Simulation summary

Task: estimate the r2SCAN+rVV10 result for the neutral Va_Te defect (site 2 of 4) in trigonal molybdenum vanadium telluride MoVTe4 in P-3m1 (36-atom simulation cell).
Answer: average outward breathing displacement of the defect's nearest neighbours 0.479 Å and maximum host-atom displacement 1.699 Å

Task: estimate the DFT-r2SCAN result for a neutral Ca vacancy in CaYPd4Ga2 in P-6m2 (32-atom cell).
Answer: average outward breathing displacement of the defect's nearest neighbours -0.019 Å and maximum host-atom displacement 0.156 Å

Task: estimate the DFT-r2SCAN result for the neutral Hg_Zn defect (next to 2 S and 2 Se) in monoclinic ordered Hg0.5Zn0.5S0.75Se0.25 in Pm (32-atom simulation cell).
Answer: average outward breathing displacement of the defect's nearest neighbours 0.180 Å and maximum host-atom displacement 0.203 Å

Q: What does DFT-r2SCAN give for a neutral S vacancy (site 1 of 3) in Pb6S5Se in Pmmm (24-atom cell)?
A: The average outward breathing displacement of the defect's nearest neighbours is -0.068 Å and the maximum host-atom displacement is 0.096 Å.

Task: estimate the DFT-r2SCAN result for the neutral Mg_Cu defect in trigonal intermetallic Mg3RhCu2 in P-3m1 (36-atom simulation cell).
Answer: average outward breathing displacement of the defect's nearest neighbours 0.041 Å and maximum host-atom displacement 0.167 Å

Task: estimate the DFT-r2SCAN result for a neutral Cs vacancy in CsKCl2F2 in I4mm (30-atom cell).
Answer: average outward breathing displacement of the defect's nearest neighbours 0.203 Å and maximum host-atom displacement 0.229 Å

Task: estimate the r2SCAN+D3(BJ) result for the neutral Nb_As defect in triclinic AsNbO4 in P-1 (36-atom simulation cell).
Answer: average outward breathing displacement of the defect's nearest neighbours -0.071 Å and maximum host-atom displacement 1.169 Å

Task: estimate the DFT-r2SCAN result for the neutral v_Mo defect in trigonal cesium iron molybdenum oxide CsFeMo2O8 in P-3 (36-atom simulation cell) (remark: not the ground state).
Answer: average outward breathing displacement of the defect's nearest neighbours -0.468 Å and maximum host-atom displacement 1.875 Å

Task: estimate the DFT-r2SCAN result for the neutral v_Au defect (next to 5 In and 3 Sn) in triclinic gold indium tin antimonide Au4In4Sn3Sb in P1 (36-atom simulation cell).
Answer: average outward breathing displacement of the defect's nearest neighbours -0.158 Å and maximum host-atom displacement 0.219 Å

Task: estimate the DFT-r2SCAN result for a neutral Rh-on-Pt antisite in RhPtAl2 in Cmmm (32-atom cell).
Answer: average outward breathing displacement of the defect's nearest neighbours -0.014 Å and maximum host-atom displacement 0.053 Å

Q: What does DFT-PBEsol give for the neutral P_Zn defect in trigonal europium copper zinc phosphide Eu3Cu2Zn2P4 in P-3m1 (33-atom simulation cell)?
A: The average outward breathing displacement of the defect's nearest neighbours is 0.073 Å and the maximum host-atom displacement is 0.089 Å.

Q: What does DFT-r2SCAN give for a neutral Rh-on-Zn antisite (next to 4 Rh and 4 Zn) in Sr2Rh5Zn5 in Pmmm (24-atom cell)?
A: The average outward breathing displacement of the defect's nearest neighbours is -0.008 Å and the maximum host-atom displacement is 0.049 Å.

Task: estimate the DFT-PBEsol result for the neutral v_Zn defect (site 2 of 2) in triclinic beryllium cadmium zinc telluride BeCd3Zn2Te6 in P1 (24-atom simulation cell).
Answer: average outward breathing displacement of the defect's nearest neighbours -0.203 Å and maximum host-atom displacement 0.280 Å

Task: estimate the DFT-r2SCAN result for the neutral v_Nb defect (site 5 of 7) in orthorhombic ordered Ta0.0625Nb0.9375 in Cmmm (32-atom simulation cell).
Answer: average outward breathing displacement of the defect's nearest neighbours -0.072 Å and maximum host-atom displacement 0.084 Å

Q: What does DFT-r2SCAN give for the neutral v_Ag defect (site 1 of 2) in tetragonal intermetallic Au4Ag3Al in P4/mmm (32-atom simulation cell)?
A: The average outward breathing displacement of the defect's nearest neighbours is -0.049 Å and the maximum host-atom displacement is 0.074 Å.

Task: estimate the DFT-r2SCAN result for the neutral Br_Cl defect in tetragonal HfRb2ClBr5 in I4mm (36-atom simulation cell).
Answer: average outward breathing displacement of the defect's nearest neighbours 0.061 Å and maximum host-atom displacement 0.061 Å

Q: What does DFT-r2SCAN give for a neutral Cd vacancy (site 6 of 6) in Cd6S2Se3Te in P3m1 (48-atom cell)?
A: The average outward breathing displacement of the defect's nearest neighbours is -0.113 Å and the maximum host-atom displacement is 0.363 Å.

Task: estimate the DFT-r2SCAN result for a neutral Si vacancy in V3SiC in Pnma (40-atom cell).
Answer: average outward breathing displacement of the defect's nearest neighbours -0.015 Å and maximum host-atom displacement 0.100 Å

Task: estimate the DFT-r2SCAN result for the neutral v_Mg defect (site 3 of 4) in monoclinic ordered Mg0.8Cd0.2Te in Cm (30-atom simulation cell).
Answer: average outward breathing displacement of the defect's nearest neighbours -0.060 Å and maximum host-atom displacement 0.102 Å

Q: What does DFT-r2SCAN give for a neutral Sn vacancy in Zn2SnSiN4 in I-4 (40-atom cell)?
A: The average outward breathing displacement of the defect's nearest neighbours is 0.204 Å and the maximum host-atom displacement is 0.207 Å.

Task: estimate the DFT-r2SCAN result for the neutral v_O defect (2-fold site) in KSbO3-type BiKO3 (60-atom simulation cell).
Answer: average outward breathing displacement of the defect's nearest neighbours 0.105 Å and maximum host-atom displacement 0.206 Å

Task: estimate the DFT-r2SCAN result for the neutral v_Sr defect in trigonal strontium aluminum silicide SrAlSi2 in P-3m1 (32-atom simulation cell).
Answer: average outward breathing displacement of the defect's nearest neighbours -0.002 Å and maximum host-atom displacement 0.069 Å

Q: What does DFT-HSE06 give for the neutral Te_Zn defect in trigonal beryllium cadmium zinc telluride BeCdZnTe3 in P3m1 (24-atom simulation cell)?
A: The average outward breathing displacement of the defect's nearest neighbours is 0.282 Å and the maximum host-atom displacement is 0.381 Å.

Task: estimate the DFT-r2SCAN result for a neutral Ga-on-Al antisite (next to 4 P) in Ga3Al3P5As in P2 (24-atom cell).
Answer: average outward breathing displacement of the defect's nearest neighbours -0.001 Å and maximum host-atom displacement 0.004 Å

Q: What does DFT-PBEsol give for the neutral Fe_Co defect in tetragonal intermetallic Fe5Co in P4/mmm (24-atom simulation cell)?
A: The average outward breathing displacement of the defect's nearest neighbours is 0.001 Å and the maximum host-atom displacement is 0.005 Å.

Q: What does DFT-PBEsol give for the neutral Mn_Ti defect (next to 12 Mn and 4 Ti) in trigonal intermetallic TiMn3 in P3m1 (36-atom simulation cell)?
A: The average outward breathing displacement of the defect's nearest neighbours is -0.021 Å and the maximum host-atom displacement is 0.052 Å.

Q: What does DFT-r2SCAN give for a neutral As vacancy (site 1 of 7) in In3Al5PAs7 in R3m (48-atom cell)?
A: The average outward breathing displacement of the defect's nearest neighbours is -0.207 Å and the maximum host-atom displacement is 0.454 Å.

Q: What does DFT-r2SCAN give for a neutral In-on-As antisite (site 1 of 4) in InGa6As7 in I-4m2 (28-atom cell)?
A: The average outward breathing displacement of the defect's nearest neighbours is 0.136 Å and the maximum host-atom displacement is 0.144 Å.

Task: estimate the DFT-r2SCAN result for the neutral Va_Pt defect (site 1 of 5) in tetragonal intermetallic VPt14Zn in P4/mmm (32-atom simulation cell).
Answer: average outward breathing displacement of the defect's nearest neighbours -0.042 Å and maximum host-atom displacement 0.054 Å

Q: What does DFT-r2SCAN give for the neutral Sb_Zn defect (site 1 of 2) in tetragonal Zn3GeSb4 in I-42m (32-atom simulation cell)?
A: The average outward breathing displacement of the defect's nearest neighbours is 0.224 Å and the maximum host-atom displacement is 0.225 Å.

Task: estimate the DFT-r2SCAN result for a neutral Sb vacancy (9-fold site) in ZrSb in Cmcm (36-atom cell).
Answer: average outward breathing displacement of the defect's nearest neighbours 0.009 Å and maximum host-atom displacement 0.307 Å

Q: What does DFT-r2SCAN give for a neutral Pb vacancy (next to 3 Se and 3 Te) in Pb4SSeTe2 in R-3m (32-atom cell)?
A: The average outward breathing displacement of the defect's nearest neighbours is 0.035 Å and the maximum host-atom displacement is 0.262 Å.